| compound | space group | functional | result |
|---|---|---|---|
| SrAg5Zn2 | Immm | DFT-r2SCAN | Zn quadrupolar coupling magnitude 7.58 MHz; highest nuclear quadrupole resonance frequency of zinc 2.11 MHz |
| Ba<sub>2</sub>Pd<sub>6</sub>SnP | R-3m, no. 166 | DFT-r2SCAN | imaginary dielectric function ε<sub>2</sub> (interband only) at 3 eV 9.4; imaginary dielectric function ε<sub>2</sub> (interband only) at 5 eV 4.6 |
| Au<sub>8</sub>Si | I4/mmm, no. 139 | DFT-r2SCAN | N(E<sub>F</sub>) including spin-orbit coupling 0.34 per eV per atom |
| Ba8CoTi3Si8O32 | P4 | r2SCAN+U | cell volume per atom 14.7 Å³/atom |